O* on Si/Ti-terminated Ti5Si3(0001), oxygen coverage of 2.1 nm⁻², most stable position
functional: RPBE on rescaled rev-vdW-DF2 geometries
remark: the same calculation in rev-vdW-DF2 missed its lab check on pure metals
adsorption energy (O taken from gaseous H2O minus H2, negative if exothermic): -2.70 eV

one Ar atom on free-standing graphene with a trivacancy
functional: RPBE-D3(0) on r2SCAN+rVV10 geometries
remark: r2SCAN+rVV10 missed its lab check on the few such cases measured
adsorption energy (in its physisorption well, negative if bound): -0.080 eV

adsorbed N atom on NbSi2(10-12) with Si termination, nitrogen coverage of 1.0 nm⁻², most stable position
functional: BEEF-vdW on rescaled rev-vdW-DF2 geometries
remark: the same calculation in rev-vdW-DF2 missed its lab check on pure metals
adsorption energy (N taken from gaseous NH3 minus 3/2 H2, negative if exothermic): -0.28 eV

adsorbed S atom on NiSi2(111) with Si termination, sulfur coverage of 2.0 nm⁻², most stable position
functional: rev-vdW-DF2
remark: this method missed its lab check on pure metals
adsorption energy (S taken from gaseous H2S minus H2, negative if exothermic): -1.04 eV

atomic B on the N-terminated ε-TaN(10-11) surface, 1.2 B atoms/nm², most stable site
functional: r2SCAN+rVV10 on rescaled rev-vdW-DF2 geometries
remark: the same calculation in rev-vdW-DF2 missed its lab check on pure metals
adsorption energy (B taken from gaseous BH3 minus 3/2 H2, negative if exothermic): -0.36 eV

single He atom on a pristine freestanding 1H-MoSe2 monolayer
functional: RPBE-D3(0) on r2SCAN+rVV10 geometries
remark: r2SCAN+rVV10 missed its lab check on the few such cases measured
adsorption energy (in its physisorption well, negative if bound): -0.016 eV
energy relative to the free gas (in its well within the opening): 4.55 eV

atomic N on the Al-terminated γ-TiAl(110) surface, indices of the four-atom cell, 1.5 N atoms/nm², most stable site
functional: RPBE on rescaled rev-vdW-DF2 geometries
remark: the same calculation in rev-vdW-DF2 missed its lab check on pure metals
adsorption energy (N taken from gaseous NH3 minus 3/2 H2, negative if exothermic): -0.73 eV

atomic C on the Si/Ti-terminated TiSi(210) surface, axes b < c < a, 1.0 C atoms/nm², most stable site
functional: BEEF-vdW on rescaled rev-vdW-DF2 geometries
remark: the same calculation in rev-vdW-DF2 missed its lab check on pure metals
adsorption energy (C taken from gaseous CH4 minus 2 H2, negative if exothermic): 2.34 eV

single O2 on free-standing 1L h-BN (one molecule) with a 13-atom vacancy of the three hexagons about one B, each of the 9 rim atoms bonded to one H
functional: HSE06-D3(BJ) on r2SCAN+rVV10 geometries
remark: r2SCAN+rVV10 missed its lab check on the few such cases measured
adsorption energy (in its physisorption well, negative if bound): -0.115 eV

one Ne atom on free-standing monolayer h-BN with a 16-atom hole (four rings, fused as in pyrene) whose 10 rim atoms each carry one H, relaxed defect has inequivalent sides, one taken as the top
functional: r2SCAN+rVV10
remark: r2SCAN+rVV10 missed its lab check on the few such cases measured
adsorption energy (in its physisorption well on the way in from above, negative if bound): -0.065 eV